Ba$_{2}$NpAmO$_{6}$ (barium neptunium americium oxide) (Fm$\bar{3}$m, cubic) by r2SCAN meta-GGA → volume 17.2 Å³ per atom
intermetallic Ti$_{2}$AuZn$_{3}$ (Fmmm, orthorhombic) by r2SCAN meta-GGA → volume 15.5 Å³ per atom
RaCuFeCmO5 (P4mm) by r2SCAN+U → volume 13.6 Å³ per atom
Cs$_{3}$La$_{2}$TbTe$_{6}$ (cesium lanthanum terbium telluride) (C2/m, monoclinic) by r2SCAN+rVV10 → volume 41.6 Å³ per atom